{"formula": "monoclinic HfO2", "sg": "P21/c", "case": "Cd on Hf's site, charge -1, spin 1/2, about C1 symmetry, nucleus: Hf with 7 O at 2.04 to 2.25 Å, 2.13 Å from the atom with the most spin", "xc": "DD-PBE0 on HSE06 geometries", "remark": "this charge is never the stable one", "Voronoi atomic spin population ρ [electrons]": -0.008}
{"formula": "HfZrO4 (hafnium zirconium oxide)", "sg": "No. 7", "case": "Sr–vacancy complex (Sr_Hf–V_O), polar orthorhombic phase, Hf and Zr in alternate (001) planes, charge +1, spin 1/2, on the O site with 2 Hf and 1 Zr at a mean 2.11 Å, about C1 symmetry, nucleus: O with 1 Hf at 2.11 Å, 2 Zr at 2.17 to 2.18 Å and 1 Sr at 2.72 Å, 2.67 Å from the atom with the most spin", "xc": "r²SCAN on HSE06 geometries", "remark": "this charge is never the stable one", "Voronoi atomic spin population ρ [electrons]": 0.023}
{"formula": "cubic Y2O3", "sg": "Ia-3", "case": "Al on Y's site next to Si on Y's site, charge 0, spin 1/2, on the Y site with 6 O at a mean 2.28 Å and the Y site with 6 O at a mean 2.28 Å, about C1 symmetry, nucleus: Y with 6 O at 2.20 to 2.72 Å, with the most spin", "xc": "DD-PBE0 on HSE06 geometries", "remark": "this charge is never the stable one", "Voronoi atomic spin population ρ [electrons]": 0.243}
{"formula": "zinc-blende InP", "case": "Si–vacancy complex (Si_In–V_In), charge -1, spin 1/2, about C1 symmetry, nucleus: P with 4 In at 2.56 to 2.57 Å, 4.09 Å from the atom with the most spin", "xc": "HSE06", "Voronoi atomic spin population ρ [electrons]": 0.040, "l = 0 projected spin population in the atom's PAW sphere [electrons]": 0.002, "p-orbital spin population in the atom's PAW sphere [electrons]": 0.023}
{"formula": "zinc-blende SiGe", "case": "Hg atom occupying a Si lattice site (Hg_Si), an ordered alloy, charge 0, spin 1, about C3v symmetry, nucleus: Si with 4 Ge at 2.40 Å, 5.97 Å from the atom with the most spin, mean of 6 alike", "xc": "HSE06", "remark": "the ground state is unsure", "Voronoi atomic spin population ρ [electrons]": 0.017, "l = 0 projected spin population in the atom's PAW sphere [electrons]": 0.001, "p-orbital spin population in the atom's PAW sphere [electrons]": 0.007, "d-projected spin magnetization within the atom's PAW sphere [electrons]": 0.001}
{"formula": "zircon-type HfSiO4", "case": "La–vacancy complex (La_Hf–V_O), charge 0, spin 1/2, about Cs symmetry, nucleus: La with 7 O at 2.30 to 2.46 Å, part of the defect, 3.57 Å from the atom with the most spin", "xc": "HSE06", "remark": "this charge is never the stable one", "Voronoi atomic spin population ρ [electrons]": 0.078, "l = 0 projected spin population in the atom's PAW sphere [electrons]": 0.003, "p-orbital spin population in the atom's PAW sphere [electrons]": 0.012, "d-projected spin magnetization within the atom's PAW sphere [electrons]": 0.011, "atomic f spin population ρf (PAW sphere) [electrons]": 0.003}
{"formula": "Si-I", "case": "Au–Te complex (Au_Si–Te_Si), charge 0, spin 1/2, about Cs symmetry, nucleus: Si with 3 Si at 2.32 to 2.36 Å and 1 Au at 2.37 Å, 2.37 Å from the atom with the most spin, mean of 2 alike", "xc": "DD-PBE0 on HSE06 geometries", "Voronoi atomic spin population ρ [electrons]": 0.171}
{"formula": "α-GaN", "case": "Cd–F complex (Cd_Ga–F_N), charge 0, spin 1/2, about C1 symmetry, nucleus: F with 2 Ga at 1.96 Å and 1 Cd at 2.36 Å, part of the defect, 2.48 Å from the atom with the most spin", "xc": "r²SCAN on HSE06 geometries", "remark": "this charge is never the stable one", "Voronoi atomic spin population ρ [electrons]": 0.116}